Computed values

| compound | system | method | remark | relative energy with respect to the ferroelectric Pca2_1 phase [meV per formula unit] |
|---|---|---|---|---|
| tetragonal Hf₀.₅Zr₀.₅O₂:Te (P42/nmc, Te at 6.25% of cations) | no applied stress, one SQS realization with cell contents Hf₁₅Zr₁₅Te₂O₆₄ | LDA | the same calculation in r2SCAN+rVV10 missed its lab check | 54.2 |
| tetragonal (P42/nmc) HfO2 with Al on 12.5% of the cation sites and F on 6.25% of the anion sites | stress-free, one quasi-random Hf28Al4O60F4 cell | r2SCAN | the same calculation in r2SCAN+rVV10 missed its lab check; a more distorted form of the stress-free polar phase is lower; the tetragonal cell is distorted, and is tetragonal only on average | -15.9 |
| O-deficient, Ni-doped monoclinic HfO₂ (P21/c), 9.38% of cation sites holding Ni and 4.69% of O sites empty for charge neutrality | no applied stress, one SQS realization with cell contents Hf₂₉Ni₃O₆₁ | r2SCAN | not checked against measurements | -44.6 |
| monoclinic (P21/c) HfO2 with Sc on 3.12% of the cation sites and F on 1.56% of the anion sites | stress-free, one quasi-random Hf31ScO63F cell | LDA | not checked against measurements | -48.6 |
| Sm-doped antipolar orthorhombic Pbca HfO₂ with 6.25% Sm on the cation sites and 1.56% charge-compensating O vacancies on the O sites | no applied stress, one SQS realization with cell contents Hf₃₀Sm₂O₆₃ | PBEsol | not checked against measurements | -10.9 |
| tetragonal (P42/nmc) ZrO2 with Lu on 3.12% of the cation sites and Nb on 3.12% of the cation sites | stress-free, one quasi-random Zr30LuNbO64 cell | r2SCAN+rVV10 | this method missed its lab check | 22.6 |
| antipolar orthorhombic (Pbca) Hf0.5Zr0.5O2 with Lu on 12.5% of the cation sites and compensating vacancies on 3.12% of the O sites | stress-free, one quasi-random Hf14Zr14Lu4O62 cell | r2SCAN | not checked against measurements | -0.9 |
| bismuth-doped tetragonal HfO₂ (space group P42/nmc) with Bi on 6.25% of its cation sites and compensating vacancies on 1.56% of its O sites | no applied stress, one SQS realization with cell contents Hf₃₀Bi₂O₆₃ | PBEsol | the same calculation in r2SCAN+rVV10 missed its lab check; the tetragonal cell is distorted, and is tetragonal only on average | 38.2 |